Simulation summary

With r2SCAN+rVV10, we obtain for Rb$_{2}$Ge$_{2}$Se$_{5}$ (Cm) a ΔE$_{f}$ of -0.77 eV per atom.
With r2SCAN+rVV10, we obtain for CoAgTe$_{4}$ (P2$_{1}$/c) a ΔE$_{f}$ of -0.10 eV per atom.